Computed values

1. Mn3B2 (manganese boride) (No. 127), (101) surface, thickness t = 7.7 Å: hybrid DFT (HSE06) (remark: doubtful: it includes the strain energy of another functional's geometry) γ_surf 2.39 J/m²
2. intermetallic TaNbW2 (No. 123), (110) surface, thickness t = 11.3 Å: DFT-PBEsol γ_surf 3.05 J/m²
3. Cr2AlC (chromium aluminum carbide) (No. 166), (11-20) surface, thickness t = 7.0 Å: PET-OMat-S (machine-learned potential) γ_surf 2.50 J/m²
4. SrRhSn (P4/nmm), (100) surface, 6.7 Å film: HSEsol (remark: doubtful: it includes the strain energy of another functional's geometry) γ_surf 0.79 J/m²
5. TiTa4W5 (P4/mmm), (101) surface, 9.4 Å film: DFT (r2SCAN) γ_surf 3.39 J/m²
6. CsCl-type CaPd (Pm-3m), (110) surface, 12.3 Å film: HISS (remark: doubtful: it includes the strain energy of another functional's geometry) γ_surf 0.70 J/m²
7. YTi2Rh2 (I4/mmm), (100) surface, 4.2 Å film: r2SCAN+SOC (remark: doubtful: it includes the strain energy of another functional's geometry) γ_surf 1.71 J/m²
8. intermetallic SrMg2Ag2Sn2 (No. 166), (10-10) surface, thickness t = 6.8 Å: hybrid DFT (HSE06) (remark: doubtful: it includes the strain energy of another functional's geometry) γ_surf 0.93 J/m²
9. O3SeSr (No. 62), (100) surface, thickness t = 12.5 Å: TM (remark: doubtful: it includes the strain energy of another functional's geometry) γ_surf 0.40 J/m²
10. Ti2Ru (I4/mmm), (100) surface, 6.1 Å film: vdW-DF-cx (remark: doubtful: it includes the strain energy of another functional's geometry) γ_surf 3.03 J/m²
11. intermetallic Fe2Co3Ni2 (No. 160), (11-20) surface, thickness t = 4.9 Å: DFT-PBEsol γ_surf 2.77 J/m²
12. Ra2PdO3 (radium palladium oxide) (No. 71), (001) surface, thickness t = 20.2 Å: hybrid DFT (HSE06) γ_surf 0.35 J/m²
13. Ca2PbBr6 (P-31m), (10-10) surface, 12.6 Å film: PBEsol+D3(BJ) (remark: doubtful: it includes the strain energy of another functional's geometry) γ_surf 0.49 J/m²
14. CdK2SiTe4 (No. 121), (100) surface, thickness t = 4.2 Å: DFT (LDA) (remark: doubtful: it includes the strain energy of another functional's geometry) γ_surf 0.27 J/m²
15. FeCo3Ni8 (P-31m), (10-10) surface, 11.0 Å film: DFT (LDA) (remark: doubtful: it includes the strain energy of another functional's geometry) γ_surf 3.49 J/m²
16. BeZnS2 (beryllium zinc sulfide) (No. 8), (11-20) surface, thickness t = 5.4 Å: MS1 (remark: doubtful: it includes the strain energy of another functional's geometry) γ_surf 0.49 J/m²